Calculations on the reaction O-H* + Mo(NMe2)4 → O-Mo(NMe2)3* + HNMe2 (Mo(NMe2)4 = tetrakis(dimethylamido)molybdenum) at a full inhibitor layer of (dimethylamino)trimethylsilane (bound by SiMe3(NMe2) + H* → SiC3H9* + C2H7N; 2.8 per nm²), less one molecule per cell, on amorphous SiO2 with 4.1 OH/nm² (supercell area of 1.45 nm²) with rev-vdW-DF2//r2SCAN+rVV10 (remark: not checked against measurements; from a constrained structure, not a true saddle; its electronic state is in doubt; one patch of a glass that a learned potential made; the slab has a lower form) yield an apparent barrier (transition state vs. separated reactants) of 0.48 eV and a surface reaction barrier starting from the adsorbed state of 1.03 eV.
With rev-vdW-DF2//r2SCAN+rVV10, we obtain for the reaction [C4H12NSi]* + Mo(MeCp)(CO)2(NO) → [C4H12NSi]Mo(MeCp)(CO)(NO)* + CO (Mo(MeCp)(CO)2(NO) = dicarbonyl(methylcyclopentadienyl)(nitrosyl)molybdenum) at a full inhibitor layer of bis(dimethylamino)dimethylsilane (bound by SiMe2(NMe2)2 + H* → SiC4H12N* + C2H7N; 1.8 per nm²) on amorphous Al2O3 with 7.2 OH/nm² (supercell area of 1.11 nm²) (remark: not checked against measurements; an unconfirmed saddle; one patch of a glass that a learned potential made; the slab has a lower form) an apparent barrier (transition state vs. separated reactants) of 1.43 eV and a surface reaction barrier starting from the adsorbed state of 1.96 eV.
With rev-vdW-DF2//r2SCAN+rVV10, we obtain for the reaction Mo(NtBu)2(NMe2)2 → Mo(NtBu)(NMe2)2* + NtBu* (Mo(NtBu)2(NMe2)2 = bis(tert-butylimido)bis(dimethylamido)molybdenum) at a full inhibitor layer of butylphosphonic acid (bound by BuPO3H2 → PC4H10O3* + ½ H2; 5.9 per nm²) on bare Mo(110) (1.54 nm² cell) (remark: not checked against measurements; a structure isn't fully relaxed; a surface atom is drawn up, over an unknown barrier; from a constrained structure, not a true saddle; its electronic state is in doubt) an apparent barrier (transition state vs. separated reactants) of 7.28 eV, a surface reaction barrier starting from the adsorbed state of 7.80 eV and a transition-state destabilization by the inhibitor (positive if raised), inhibited minus uninhibited surface at their respective best sites of 11.48 eV.
Calculations on the ligand transfer F* + Zn(C2H5)2 → C2H5* + ZnF(C2H5), which hands C2H5 to a top Zn atom (originally bonded to 4 F and 1 O) on fluorine-passivated wurtzite ZnO(10-10) with 11.9 fluorine atoms per nm² (cell area 1.34 nm²) with r2SCAN+rVV10 (remark: this method missed its lab check on barriers; other bonds change too; the saddle may be that of another motion; the surface is metastable, as it has a lower form) yield an energy of the transition state relative to the isolated reactants of -0.55 eV and a reverse barrier from an intermediate of 0.17 eV.
With rev-vdW-DF2//r2SCAN+rVV10, we obtain for the reaction [C5H7O2]* + MoO2Cl2 → Cl* + [C5H7O2]MoO2Cl* at a full inhibitor layer of acetylacetone (enol) (bound by Hacac + OH* → C5H7O2* + H2O; 3.0 per nm²), less one molecule per cell, on hydroxylated monoclinic ZrO2(-111), with 4.5 bridging OH per nm² (1.33 nm² cell) (remark: not checked against measurements; the reference layer relaxed to a lower form) an apparent barrier (transition state vs. separated reactants) of 0.02 eV, a surface reaction barrier starting from the adsorbed state of 1.10 eV and a reaction energy with the products still adsorbed, referenced to the separated reactants of -0.33 eV.
With r2SCAN+rVV10, we obtain for the reaction Ru(cymene)(chd) → Ru(cymene)* + chd* (Ru(cymene)(chd) = (1,3-cyclohexadiene)(p-cymene)ruthenium) at a full inhibitor layer of (dimethylamino)trimethylsilane (bound by SiMe3(NMe2) → SiC5H14N* + ½ H2; 1.9 per nm²), less one molecule per cell, on bare Ru(0001) slab (supercell area of 1.57 nm²) (remark: not checked against measurements; a spectator ligand has slipped on or left its metal; an unconfirmed saddle) an apparent barrier (transition state vs. separated reactants) of -0.53 eV, a surface reaction barrier starting from the adsorbed state of 1.58 eV and a transition-state destabilization by the inhibitor (positive if raised), inhibited minus uninhibited surface at their respective best sites of 2.28 eV.
With optB88-vdW//r2SCAN+rVV10, we obtain for the reaction [C5H4N]* + Ru(tmm)(CO)3 → [C5H4N]Ru(tmm)(CO)2* + CO (Ru(tmm)(CO)3 = tricarbonyl(trimethylenemethane)ruthenium) at a full inhibitor layer of pyridine (bound by pyridine → C5H4N* + ½ H2; 4.7 per nm²) on bare W(110) (1.48 nm² cell) (remark: not checked against measurements; from a constrained structure, not a true saddle; other bonds change too) an apparent barrier (transition state vs. separated reactants) of 2.76 eV and a surface reaction barrier starting from the adsorbed state of 3.35 eV.
With rev-vdW-DF2//r2SCAN+rVV10, we obtain for the reaction O-[C3H9Si]* + Ru(EtCp)2 → O-Ru(EtCp)* + [C3H9Si]EtCp (Ru(EtCp)2 = bis(ethylcyclopentadienyl)ruthenium) at a full inhibitor layer of (dimethylamino)trimethylsilane (bound by SiMe3(NMe2) + H* → SiC3H9* + C2H7N; 2.8 per nm²), less one molecule per cell, on model native oxide of Cu: Cu2O(100), bridging OH coverage 5.6 per nm² (supercell area of 1.43 nm²) (remark: not checked against measurements; from a constrained structure, not a true saddle) an apparent barrier (transition state vs. separated reactants) of 4.42 eV and a surface reaction barrier starting from the adsorbed state of 5.15 eV.